Computed values

When the (111) facet of ThB₄O₈ [C2/c, #15] is calculated with DFT-r2SCAN, the surface energy is 1.00 J/m².